Crystal, Space group, System, Theory, Remark, Result
Al3Sc, Pm-3m, "randomly placed Ta atoms on Sc sites, 2.9 per 100 lattice sites, or 12% of the Sc sites, atoms at rest, averaged over directions", PBEsol + Kubo-Greenwood, the extrapolation to zero broadening is over 20% unsure, residual resistivity 13.8 μΩ cm; residual resistivity per defect concentration 4.8 μΩ cm per % of sites
Ir, Fm-3m, "randomly placed S atoms on Ir sites, 2.9 per 100 lattice sites, atoms at rest, averaged over directions", PBEsol + Kubo-Greenwood, not fully relaxed, residual resistivity 14.4 μΩ cm; residual resistivity per defect concentration 5.0 μΩ cm per % of sites
amorphous Ti36Al24N40, -, "melt-quenched, atoms at rest", PBEsol + Kubo-Greenwood, "the same calculation in r2SCAN missed its lab check on glasses; the true value may be far higher, owing to localization; a learned potential made the glass", residual resistivity 280 μΩ cm
amorphous Ta60Al15C25, -, "melt-quenched, atoms at rest", PBEsol + Kubo-Greenwood, the same calculation in r2SCAN missed its lab check on glasses; a learned potential made the glass, residual resistivity 186 μΩ cm
ruthenium aluminide, Pm-3m, "randomly distributed Al vacancies, 2.8 per 100 lattice sites, or 6% of the Al sites, begun with parallel moments, atoms at rest, averaged over directions, two spin channels in parallel", LDA + Kubo-Greenwood on PBEsol geometries, spin mixing could raise it; relaxed without spin, residual resistivity 16.6 μΩ cm; residual resistivity per defect concentration 5.9 μΩ cm per % of sites
Mo3Si, Pm-3n, "randomly placed interstitial O atoms, 3.1 per 100 lattice sites, atoms at rest, averaged over directions", LDA + Kubo-Greenwood on PBEsol geometries, not checked against measurements; the interstitials may not be on their most stable site; another site could change it twofold or more, residual resistivity 43.5 μΩ cm; residual resistivity per defect concentration 14 μΩ cm per % of sites
copper, Fm-3m, "randomly distributed Ag_Cu substitutional defects, 25.0 per 100 lattice sites, atoms at rest, averaged over directions", r2SCAN + Kubo-Greenwood on PBEsol geometries, -, residual resistivity 1.4 μΩ cm; residual resistivity per defect concentration 0.056 μΩ cm per % of sites
Rh, Fm-3m, "randomly placed Ag atoms on Rh sites, 2.9 per 100 lattice sites, atoms at rest, averaged over directions", PBEsol + Kubo-Greenwood, -, residual resistivity 6.6 μΩ cm; residual resistivity per defect concentration 2.3 μΩ cm per % of sites
a-Ti48Si12O40, -, "melt-quenched, atoms at rest", PBEsol + Kubo-Greenwood, "the same calculation in r2SCAN missed its lab check on glasses; the true value may be far higher, owing to localization; a learned potential made the glass", residual resistivity 302 μΩ cm
a-Mo48Si12O40, -, "melt-quenched, atoms at rest", PBEsol + Kubo-Greenwood, "the same calculation in r2SCAN missed its lab check on glasses; the true value may be far higher, owing to localization; its elements have begun to separate, so it may depend on the cell's size; a learned potential made the glass", residual resistivity 405 μΩ cm
nickel monoaluminide, Pm-3m, "randomly distributed Cu_Ni substitutional defects, 6.1 per 100 lattice sites, or 12% of the Ni sites, atoms at rest, averaged over directions", PBEsol + Kubo-Greenwood, -, residual resistivity 3.8 μΩ cm; residual resistivity per defect concentration 0.62 μΩ cm per % of sites
platinum dialuminide, Fm-3m, "randomly distributed Al_Pt substitutional defects, 5.8 per 100 lattice sites, or 17% of the Pt sites, atoms at rest, averaged over directions", r2SCAN + Kubo-Greenwood on PBEsol geometries, "spin-orbit coupling, which is left out, would probably raise it", residual resistivity 16.5 μΩ cm; residual resistivity per defect concentration 2.8 μΩ cm per % of sites
a-Mo72Si18N10, -, "melt-quenched, atoms at rest", PBEsol + Kubo-Greenwood, the same calculation in r2SCAN missed its lab check on glasses; quenched so fast that a real film may be bonded otherwise; a learned potential made the glass, residual resistivity 137 μΩ cm
aluminum, Fm-3m, "randomly distributed Ir_Al substitutional defects, 2.9 per 100 lattice sites, atoms at rest, averaged over directions", PBEsol + Kubo-Greenwood, -, residual resistivity 11.5 μΩ cm; residual resistivity per defect concentration 4.0 μΩ cm per % of sites
amorphous Ti45Al30O25, -, "melt-quenched, atoms at rest", PBEsol + Kubo-Greenwood, the same calculation in r2SCAN missed its lab check on glasses; a learned potential made the glass, residual resistivity 232 μΩ cm
molybdenum, Im-3m, "randomly distributed Pt_Mo substitutional defects, 3.0 per 100 lattice sites, atoms at rest, averaged over directions", LDA + Kubo-Greenwood on PBEsol geometries, -, residual resistivity 19.3 μΩ cm; residual resistivity per defect concentration 6.4 μΩ cm per % of sites
tungsten, Im-3m, "randomly distributed F_W substitutional defects, 3.0 per 100 lattice sites, atoms at rest, averaged over directions", r2SCAN + Kubo-Greenwood on PBEsol geometries, "spin-orbit coupling, which is left out, would probably raise it; many defects may have changed form on relaxing", residual resistivity 42.9 μΩ cm; residual resistivity per defect concentration 14 μΩ cm per % of sites